Crystal	Symmetry	Case	Functional	Calculated VBM–CBM gap [eV]
SnPtO$_4$ (tin platinum oxide)	No. 65	(010) slab, slab thickness = 13.2 Å	r²SCAN+D3(BJ)-ATM	0.00
NiTaO$_4$ (nickel tantalum oxide)	No. 109	(110) slab, slab thickness = 11.6 Å	SOGGA	0.28
TaCu2Al	P4mm	(110) surface, 9.9 Å film	PBEsol	0.00
intermetallic RhPd$_8$(110)	No. 139	slab thickness = 5.8 Å	HSE06	0.00